Q: What does HSE06@PBE give for an ultrathin sheet of tin(II) sulfate (SnSO4) [Pnma] (2 layers)?
A: The calculated energy gap is 5.0 eV.

Q: What does PBE+D3(BJ) give for a sheet of 3R-NbS2 [R3m] (1 layer)?
A: The E_f is -1.1 eV/atom.

Task: estimate the DFT-PBEsol result for Si substituting for Al in ScGa2AlN4 [P-42m] (1 in 4).
Answer: unit-cell parameter a 4.590 angstrom, c 4.474 angstrom, avg. dopant–NN distance (4 neighbors) 1.780 angstrom and volume change per atom -0.444 %

Task: estimate the PBE0@PBE result for the (100) surface of Ga4AlP5 [Imm2] (3.9 Å film).
Answer: electron affinity (EA) 3.1 eV